{"compound": "h-boron nitride", "space_group": "P6₃/mmc, no. 194", "system": "boron–boron defect pair (B_{N}–B_{N}), at the measured lattice, charge +1, spin 1/2, about Cs symmetry, nucleus: B with 2 N at 1.44 to 1.45 Å and 1 B at 1.79 Å, 1.79 Å from the atom with the most spin, mean of 2 alike", "method": "r²SCAN on HSE06 geometries", "remark": "in a test radical the isotropic part was over 25% off the all-electron value", "isotropic component of the boron-11 hyperfine interaction [MHz]": -8.75, "¹¹B anisotropic hyperfine constant b (A∥ = a + 2b) [MHz]": 0.61}